Calculated properties

We ran PBE on Ta_Zr (next to 3 C and 3 N) in Zr₃CN₂ (space group P3̄m1) (substituted fraction x = 1/12) and found that its mean density of states in a window of roughly ±0.4 eV centred on EF is 0.313 states/eV per atom. We ran revTPSS on Cd_Fe in LiNbO3-type InFeO₃ (Cd doping level: 12.5%) (remark: not the ground state) and found that its mean density of states in a window of roughly ±0.4 eV centred on EF is 0.195 states/eV per atom, its spin polarization P close to the Fermi level is 54.85 %, its total spin magnetic moment of the cell is 34 Bohr magnetons and its largest single-site spin moment (m_max) is 4.024 Bohr magnetons. We ran PBE+D3(BJ) on neutral V_Sb (next to 1 Ga and 3 In) in In₂GaSb₃ (space group P3m1) (supercell of 24 atoms) and found that its mean density of states in a window of roughly ±0.4 eV centred on EF is 0.152 states/eV per atom. When LaAuSb2 (space group P4/nmm) is calculated with SCAN, the mean density of states in a window of roughly ±0.4 eV centred on EF is 0.276 states/eV per atom. When P_C (next to 6 Ta) in Zr₃Ta₄C₇ (space group C2/m) (P doping level: 4.76%) is calculated with PBEsol, the mean density of states in a window of roughly ±0.4 eV centred on EF is 0.292 states/eV per atom. When Sn₂Ge₂C (space group Cm) is calculated with r²SCAN (remark: doubtful), the mean density of states in a window of roughly ±0.4 eV centred on EF is 0.114 states/eV per atom. When Al_Si (site 3 of 6) in WSi₃C₄ (space group P3m1) (Al doping level: 5.56%) is calculated with GFN1-xTB (tight binding), the mean density of states in a window of roughly ±0.4 eV centred on EF is 0.284 states/eV per atom. We ran PBEsol+SOC on Lu_Sc in ScSn₃ (space group P6₃/mmc) (Lu doping level: 25%) and found that its mean density of states in a window of roughly ±0.4 eV centred on EF is 0.559 states/eV per atom. We ran PBE on the (010) surface of MnP-type NiGe (t_film = 5.1 Å) and found that its mean density of states in a window of roughly ±0.4 eV centred on EF is 0.575 states/eV per atom. We ran PBEsol on vanadium at the Mo position in TiMoAl₆ (space group C2/m) (substituted fraction x = 1/6) and found that its mean density of states in a window of roughly ±0.4 eV centred on EF is 0.309 states/eV per atom. When Ti₃Ge₂Si₄ (space group C222) is calculated with optB88-vdW, the mean density of states in a window of roughly ±0.4 eV centred on EF is 0.457 states/eV per atom. When a neutral Hf vacancy (site 2 of 4) in Hf4ZrN5 (space group Cm) (30-atom cell) is calculated with r²SCAN, the mean density of states in a window of roughly ±0.4 eV centred on EF is 0.283 states/eV per atom. When cubic LaTiO₃ is calculated with LAK, the mean density of states in a window of roughly ±0.4 eV centred on EF is 0.451 states/eV per atom. When CeB₆ (space group Pm3̄m) is calculated with PBE (remark: doubtful), the mean density of states in a window of roughly ±0.4 eV centred on EF is 0.695 states/eV per atom and the spin polarization P close to the Fermi level is 88.22 %. We ran PBE on Hf₃Zr₃Al₂N₂ (space group Amm2) and found that its mean density of states in a window of roughly ±0.4 eV centred on EF is 0.539 states/eV per atom. When Ge_As in AuCu₂AsS₄ (space group P4̄2m) (substituted fraction x = 1/4) is calculated with RPBE (remark: doubtful), the mean density of states in a window of roughly ±0.4 eV centred on EF is 0.428 states/eV per atom.